bare monoclinic-phase HfO₂ (001) substrate, surface O atom (bonded to 2 Hf, and to C of the adsorbate; level with the adsorbate-free surface's top heavy atom) beside intact adsorbed C2H4, at a coverage of 0.95/nm² by r²SCAN+rVV10 (remark: the surface is metastable, as it has a lower form; a bond of the surface opens) -> shortest O-Hf bond distance 2.07 Å, longest O–Hf bond 2.21 Å, O(surface)-C(adsorbate) bond distance 1.46 Å